Calculated properties

Ru5Si3 in Pbam, Co substituting for Ru (next to 7 Ru and 6 Si), 1 in 20; BLYP; density of states within about 0.4 eV of the Fermi energy: 0.759 states/eV per atom
tetragonal CdK2SiTe4 (100) surface in No. 121, 12.7 Å slab; DFT (PBEsol); EA: 4.0 eV
tetragonal SnAg2LaGe (100) surface in No. 107, 6.6 Å slab; DFT (PBEsol); density of states within about 0.2 eV of the Fermi energy: 0.549 states/eV per atom
Zn6S3Se2Te in Cm, Sb substituting for S (site 2 of 3), 1 in 9; HSE06 hybrid DFT; calculated largest eigenvalue gap in the neighborhood of the Fermi level: 1.264 eV; calculated ε(lowest unoccupied) − ε(highest occupied): 0.120 eV; total magnetic moment per cell: 1 Bohr magnetons; largest atomic spin magnetic moment: 0.266 Bohr magnetons